Calculated properties

rhombohedral CaCrF6 [R-3, No. 148]
functional: HSE06 hybrid DFT
remark: doubtful: it relaxed to a cell whose proportions differ from the given one's by over 8%
VRH shear modulus G: 14.91 GPa
Hill Young's modulus EH: 26.46 GPa
elastic stiffness coefficient c11: 26.40 GPa
elastic stiffness coefficient c12: -14.99 GPa
elastic stiffness coefficient c13: 5.12 GPa
elastic stiffness coefficient c33: 34.96 GPa

rhombohedral Co2Cu5Al [R-3m, No. 166]
functional: MACE-MPA-0 (machine-learned potential)
VRH shear modulus G: 58.33 GPa
Hill Young's modulus EH: 153.7 GPa
elastic stiffness coefficient c11: 246.8 GPa
elastic stiffness coefficient c12: 112.3 GPa
elastic stiffness coefficient c13: 77.40 GPa
elastic stiffness coefficient c33: 237.7 GPa

Fe5Ga7 [I4mm]
functional: MACE-MPA-0 (machine-learned potential)
VRH shear modulus G: 42.97 GPa
Hill Young's modulus EH: 112.0 GPa
elastic stiffness coefficient c11: 137.4 GPa
elastic stiffness coefficient c12: 86.71 GPa
elastic stiffness coefficient c13: 67.64 GPa
elastic stiffness coefficient c33: 137.6 GPa

Pb7Se3Te4 [R3m]
functional: MACE-MPA-0 (machine-learned potential)
VRH shear modulus G: 21.16 GPa
Hill Young's modulus EH: 54.06 GPa
elastic stiffness coefficient c11: 67.06 GPa
elastic stiffness coefficient c12: 23.22 GPa
elastic stiffness coefficient c13: 31.16 GPa
elastic stiffness coefficient c33: 58.86 GPa

WPt7 [I4/mmm]
functional: EAM (force field)
VRH shear modulus G: 47.26 GPa
Hill Young's modulus EH: 133.1 GPa
elastic stiffness coefficient c11: 282.0 GPa
elastic stiffness coefficient c12: 218.0 GPa
elastic stiffness coefficient c13: 222.9 GPa
elastic stiffness coefficient c33: 283.6 GPa

MgZrPdHg [F-43m]
functional: PET-OMat-S (machine-learned potential)
VRH shear modulus G: 29.46 GPa
Hill Young's modulus EH: 80.52 GPa
elastic stiffness coefficient c11: 123.0 GPa
elastic stiffness coefficient c12: 89.23 GPa
elastic stiffness coefficient c44: 42.77 GPa
isotropic Poisson ratio (VRH): 0.366

trigonal Ca3Mg2Cu2As4 [P-3m1, No. 164]
functional: SevenNet-l3i5 (machine-learned potential)
VRH shear modulus G: 32.59 GPa
Hill Young's modulus EH: 82.34 GPa
elastic stiffness coefficient c11: 119.2 GPa
elastic stiffness coefficient c12: 45.67 GPa
elastic stiffness coefficient c13: 33.46 GPa
elastic stiffness coefficient c33: 75.28 GPa

monoclinic Cu2HgSnS2Te2 [C2, No. 5]
functional: PET-OMat-S (machine-learned potential)
VRH shear modulus G: 21.17 GPa
Hill Young's modulus EH: 55.80 GPa
isotropic Poisson ratio (VRH): 0.318
speed of sound (longitudinal, polycrystalline): 3.615 km/s
transverse acoustic velocity vT in polycrystalline form: 1.867 km/s
Debye characteristic temperature from elastic data: 209.6 K

HfW2N [P4/nmm]
functional: PET-OMAD-S (machine-learned potential)
VRH shear modulus G: 138.6 GPa
Hill Young's modulus EH: 355.9 GPa
elastic stiffness coefficient c11: 428.8 GPa
elastic stiffness coefficient c12: 200.2 GPa
elastic stiffness coefficient c13: 186.4 GPa
elastic stiffness coefficient c33: 465.9 GPa

orthorhombic HfMnCoPt [Pmmm, No. 47]
functional: PET-OMat-S (machine-learned potential)
VRH shear modulus G: 67.23 GPa
Hill Young's modulus EH: 176.6 GPa
isotropic Poisson ratio (VRH): 0.313
speed of sound (longitudinal, polycrystalline): 4.269 km/s
transverse acoustic velocity vT in polycrystalline form: 2.227 km/s
Debye characteristic temperature from elastic data: 301.3 K

MgZn6Se5Te2 [R3m]
functional: PET-OMAD-S (machine-learned potential)
VRH shear modulus G: 23.06 GPa
Hill Young's modulus EH: 60.56 GPa
elastic stiffness coefficient c11: 89.04 GPa
elastic stiffness coefficient c12: 37.78 GPa
elastic stiffness coefficient c13: 32.73 GPa
elastic stiffness coefficient c33: 102.7 GPa

Ru3RhCo6 [P3m1]
functional: MACE-MPA-0 (machine-learned potential)
VRH shear modulus G: 116.8 GPa
Hill Young's modulus EH: 298.7 GPa
elastic stiffness coefficient c11: 407.3 GPa
elastic stiffness coefficient c12: 159.5 GPa
elastic stiffness coefficient c13: 119.7 GPa
elastic stiffness coefficient c33: 418.7 GPa